DFT results

| compound | symmetry | method | compression modulus [GPa] |
|---|---|---|---|
| Zn11SnTe8Se4 | #1 | r2SCAN+rVV10 | 48 |
| Al3VO6 | #15 | r2SCAN+U | 202 |
| SrAu2O4 | I41/a | DFT-r2SCAN | 109 |
| Cs2HgO2 | #139 | r2SCAN+rVV10 | 28 |